{"formula": "a free-standing (001) film of 5 cation layers cut from polar orthorhombic (Pca21) HfO2", "case": "polar axis c, bare, faces named by its polarization as cut", "xc": "HSE06 on r2SCAN+rVV10 geometries", "remark": "not checked against measurements; the film left that phase as it relaxed, and what it became depends on the search; the k-mesh can miss a band edge", "surface ionization energy at the positive end of the polarization [eV]": 8.17, "IE of the P⁻ face [eV]": 8.20, "Eea (positively polarised face) [eV]": 2.89, "electron affinity (negative polarization face) [eV]": 2.92, "calculated energy gap (counting any surface states) [eV]": 5.28}
{"formula": "cubic ZrO2 (111) slab model (space group P-43m, 5 cation layers, no substrate)", "case": "clean surface, symmetry-constrained", "xc": "one-shot HSE06 on r2SCAN+rVV10 orbitals and geometries", "remark": "this method missed its lab check; keeps its phase only while its symmetry is held; the k-mesh can miss a band edge", "E_vac − E_VBM(bulk) on the side with the higher vacuum level [eV]": 8.38, "ionisation energy from the bulk band edge (face with the lower vacuum level) [eV]": 8.30}